Calculations on the interstitial-interstitial B–O complex in Ru (P63/mmc, #194) (96-site supercell, B–O distance 1.55 Å, 3 shared host neighbors, B coordinated by 6 Ru and O by 4 Ru) with PBEsol on rescaled r²SCAN geometries (remark: not checked against measurements; may not be converged with the cell's size) yield a binding energy (positive for attraction) of -1.154 eV.

With r²SCAN+rVV10, we obtain for a lone Ca atom on free-standing trigonal-prismatic (1H) monolayer MoS2 with two O replacing the stacked S pair of one column (remark: this method missed its lab check; may not be converged) an adsorption energy at the most stable site, relative to the isolated atom (positive = bound) of 2.59 eV, a transition-state energy relative to the isolated atom, for passage through the sheet of 3.19 eV, a most favorable site energy measured from bulk calcium of -0.36 eV, an energy relative to bulk Ca at the transition state for passing through of 5.43 eV, a lowest-energy-site energy with respect to an adatom on the pristine monolayer of -0.83 eV and an energy change from an adatom on the pristine sheet to the transition state for crossing the sheet of 4.96 eV.

With r²SCAN, we obtain for the interstitial-interstitial B–H complex in Mo (Im-3m, #229) (pair at 3.88 Å in a cell of 108 lattice sites, no bridging host atoms, 6 Mo in the first shell of B, 4 in that of H) (remark: not checked against measurements) a binding energy (positive for attraction) of 0.068 eV.

With PBEsol on rescaled r²SCAN geometries, we obtain for the interstitial-interstitial H–O complex in Al1 Ru1 (Pm-3m, #221) (CsCl-type structure, 108-site supercell, separation 2.30 Å, 1 shared host neighbour, H with 2 Ru and 2 Al neighbours, O with 2 Al and 2 Ru neighbours) (remark: not checked against measurements) a binding energy (positive for attraction) of 0.015 eV.

With PBEsol on rescaled r²SCAN geometries, we obtain for the Ir_Cu-N_i pair in Cu (Fm-3m, #225) (supercell of 108 sites, pair distance 4.07 Å, 1 shared host neighbour, N with 6 neighbouring Cu) (remark: not checked against measurements; may not be converged with the k-mesh) a binding energy (positive for attraction) of -0.002 eV.

With r²SCAN, we obtain for the Al_Si–N_Ni pair with N off-center in Ni1 Si1 (Pnma, #62) (MnP-type lattice, 96-site supercell, 4.05 Å apart on sites 3.48 Å apart, with 1 host neighbour(s) in common, N next to 3 Si and 1 Ni) (remark: not checked against measurements; may include binding to the vacancy beside N; the interaction reaches far, so further shells and periodic images may matter) a binding energy (positive for attraction) of 0.100 eV.

Calculations on one Y atom on free-standing monolayer 1T-SnS2 with two S vacancies, one in each face and as close as they can be with rev-vdW-DF2 on r²SCAN+rVV10 geometries (remark: the same calculation in r2SCAN+rVV10 missed its lab check; a lower state that displaces an atom of the sheet isn't counted) yield an adsorption energy at the most stable site, relative to the isolated atom (positive = bound) of 6.18 eV and a lowest-energy-site energy with respect to an adatom on the pristine monolayer of -0.16 eV.

With RPBE on rescaled r²SCAN geometries, we obtain for the F-N pair (F off-centre on a vacant Al site and interstitial N) in Al (Fm-3m) (108-site supercell) (remark: not checked against measurements; may include binding to the vacancy beside F; the interaction reaches far, so further shells and periodic images may matter) a binding energy of the lowest-energy configuration found (positive = attractive) of 0.298 eV.

With RPBE on rescaled r²SCAN geometries, we obtain for the H-N pair (interstitial H and interstitial N) in Ir (Fm-3m) (108-site supercell, 3.27 Å apart, sharing 1 host neighbour, H beside 6 Ir, N beside 4 Ir) (remark: not checked against measurements) a binding energy (positive for attraction) of -0.020 eV.